First-principles data

dimagnesium silicide (Pnma) was studied in DFT-r2SCAN, where its unit-cell edge length a equals 6.997 angstrom, its lattice parameter b equals 4.196 angstrom and its cell length c equals 7.990 angstrom.

The (110) surface of NbCoGe (F-43m) (14.0 Å film) was studied in DFT-HSE06, where its E_vac − E_CBM equals 4.03 eV.

B on the N site (B_N) in Ti4ZnInN2 (P-6m2) (substitution level 1/8) was studied in r2SCAN+D3(BJ)-ATM, where its density of states N(E) averaged over approximately EF ± 0.4 eV equals 0.434 states/eV per atom.

Within r2SCAN+D3(BJ)+SOC, YPt2Al (R-3m) is found to have a calculated band gap Eg of 0.00 eV.

Within DFT-HSE06, the (001) facet of Ti6CN2 (P4_2/mnm) (d_slab = 4.6 Å) (remark: doubtful: it includes the strain energy of another functional's geometry) is found to have a surface energy per unit area of 2.86 J/m².

A neutral Pt-site vacancy (V_Pt) in Ti3PtC2 (P6_3/mmc) (48 atoms/cell) was studied in DFT-PBEsol, where its density of states N(E) averaged over approximately EF ± 0.4 eV equals 0.559 states/eV per atom.

A neutral Pd vacancy (site 4 of 5) in ZrTiPd14 (P4/mmm) (32-atom cell, from the pure elements) was studied in DFT-HSE06 (remark: doubtful: it includes the strain energy of another functional's geometry), where its defect formation energy equals 1.50 eV.

HfIrCuAl (F-43m) was studied in PET-OMAD-S (machine-learned potential), where its E_f equals -0.64 eV per atom.

The (110) facet of Ti2V2GaS8 (Imm2) (d_slab = 4.8 Å) was studied in DFT-PBEsol, where its surface energy per unit area equals 0.43 J/m².

Within DFT-r2SCAN, a neutral At-site vacancy (V_At) in a sheet of LaOAt (vs. pure elements, 24 atoms/cell) is found to have a defect formation energy of 3.53 eV.

Within DFT-PBEsol, Ru3Co2Rh3 (Pmm2) is found to have an E_f of 0.07 eV per atom.

ordered K2Na0.5Li0.5P (C2/m) was studied in DFT-PBEsol, where its average distance from Na to its 3 nearest neighbors equals 2.957 angstrom and its average distance from Li to its 3 nearest neighbors equals 2.826 angstrom.

A neutral interstitial Li atom (Li_i) in bismuth sulfide bromide (P2_1/m) (vs. pure elements, 24 atoms/cell) was studied in MACE-MPA-0+D3(BJ) (machine-learned potential), where its defect formation energy equals -1.73 eV.

Cr on the Mg site (Cr_Mg) in magnesium aluminum oxide (I4_1/amd) (substitution level 1/4) was studied in LAK, where its net spin magnetization integrated over the cell equals 4 μB and its largest local magnetic moment (spin contribution) equals 3.656 μB.

Ti on the Sr site (Ti_Sr) in distrontium stannate (Cmce) (substitution level 1/8) was studied in DFT-HSE06 (remark: doubtful: two programs disagree under PBEsol), where its energy of substitution equals 1.01 eV.

Within DFT-PBEsol, the (010) surface of NaSnF2Br (P21/m) (6.1 Å film) is found to have an E_vac − E_CBM of 1.98 eV.

The (100) facet of ZrPd5Ag2 (I4/mmm) (d_slab = 10.1 Å) was studied in DFT-r2SCAN, where its density of states N(E) averaged over approximately EF ± 0.2 eV equals 0.272 states/eV per atom.

Within DFT-r2SCAN, VPO4F (P-1) is found to have a largest local magnetic moment (spin contribution) of 0.891 μB.

Within DFT-HSE06, the (11-20) facet of CaZnSbH (R3m) (d_slab = 6.4 Å) is found to have an E_vac − E_CBM of 3.11 eV.

Within HSEsol, the (11-20) facet of ZrGe2O6 (P-31m) (d_slab = 9.8 Å) is found to have a calculated band gap Eg of 5.37 eV.

Y4AgZn (P4/mmm) was studied in DFT (LDA), where its density of states N(E) averaged over approximately EF ± 0.2 eV equals 1.410 states/eV per atom.

Within DFT-HSE06, MgCuO2 (Cmme) is found to have a density of states N(E) averaged over approximately EF ± 0.4 eV of 0.190 states/eV per atom.

Within HSE06+D3(BJ), an isolated sheet of Mo3Re2S10 (Cm) (1 layer thick) is found to have an ionization potential (IP) of 4.83 eV.

Within HSE06+D3, Sb4ScBi3Se6Te6 (Pm) is found to have a calculated band gap Eg of 0.80 eV.

Within DD-r2SCANH, Ga3BAs4 (P1) is found to have a calculated largest energy gap near the Fermi level of 1.029 eV and a calculated electronic gap between occupied and empty levels of 1.029 eV.

The (001) facet of ZrCoSi (Pnma) (d_slab = 14.1 Å) was studied in DFT-PBEsol, where its surface energy per unit area equals 2.79 J/m².

The (11-20) surface of PbSnTe2 (R3m) (4.4 Å film) was studied in DFT-HSE06, where its ionization potential (IP) equals 5.11 eV.

The (100) surface of Mg2HgZnS4 (I-42m) (8.5 Å film) was studied in DFT-HSE06, where its calculated band gap Eg equals 2.67 eV.

Mg4Ac8Ni4O23N (P4mm) was studied in DFT-PBEsol, where its largest local magnetic moment (spin contribution) equals 0.508 μB.

Within r2SCAN+SOC, the (010) facet of ScAsTe (Pnma) (d_slab = 5.8 Å) (remark: doubtful: it includes the strain energy of another functional's geometry) is found to have a surface energy per unit area of 0.95 J/m².

Within DFT-r2SCAN, Al substituting for V in B2 VRu (Pm-3m) (1 in 16) is found to have a unit-cell edge length a of 2.986 angstrom, an average distance from the dopant site to its 8 nearest neighbors of 2.596 angstrom and a relative variation of the volume per atom of -0.052 %.

An isolated sheet of TaMo4S10 (Cm) (2-layer slab) was studied in r2SCAN+D3(BJ), where its calculated band gap Eg equals 0.00 eV.